Simulation summary

Crystal  Space group  System  Functional  Remark  Result
In4Ga2As3Sb3  Amm2  +2.25% shear strain between [100] and [010]  PBE  -  density of states within about 0.4 eV of the Fermi level 0.326 states/eV per atom; energy relative to the unstrained cell 1.199 meV/atom; shear stress 0.648 GPa
Li4Mn3NiO8  R-3m  -  PBEsol  not the ground state; doubtful  density of states within about 0.4 eV of the Fermi level 0.293 states/eV per atom; spin polarisation near the Fermi level -91.53 %
Ta4WHfC6  P3m1  -  LDA (VWN)  -  density of states within about 0.4 eV of the Fermi level 0.321 states/eV per atom
NiFe3B2  Cmcm, #63  -  r2SCAN  -  density of states within about 0.4 eV of the Fermi level 0.491 states/eV per atom; spin polarisation near the Fermi level -39.49 %; largest spin moment on one atom 2.533 μB
V6CN5  P2/m  +2% biaxial strain in the (001) plane  optB86b-vdW  -  density of states within about 0.4 eV of the Fermi level 0.851 states/eV per atom
spinel LiTi2O4  Fd-3m  +1.5% biaxial strain in the (001) plane, other dimensions held  PBEsol  -  density of states within about 0.4 eV of the Fermi level 0.341 states/eV per atom; energy relative to the unstrained cell 3.972 meV/atom; mean in-plane stress, positive in tension 4.435 GPa
Mo4WZrN6  P3m1, #156  -  vdW-DF-cx  -  density of states within about 0.4 eV of the Fermi level 0.413 states/eV per atom
Zr5Hf2CN6  Cm, #8  -1.2% biaxial strain in the (001) plane  PBEsol  -  density of states within about 0.4 eV of the Fermi level 0.286 states/eV per atom; energy relative to the unstrained cell 5.763 meV/atom; mean in-plane stress, positive in tension -6.451 GPa
Ti4Hf3N7  C2/m, #12  -  optB86b-vdW  -  density of states within about 0.4 eV of the Fermi level 0.403 states/eV per atom
PtCoSi4  R-3m, #166  -  r2SCAN  -  density of states within about 0.4 eV of the Fermi level 0.206 states/eV per atom
W3TaTe8  Imm2, #44  -  LDA  doubtful  density of states within about 0.4 eV of the Fermi level 0.293 states/eV per atom
W3Mo5N8  P-3m1  at 6 GPa  vdW-DF-C09  -  density of states within about 0.4 eV of the Fermi level 0.371 states/eV per atom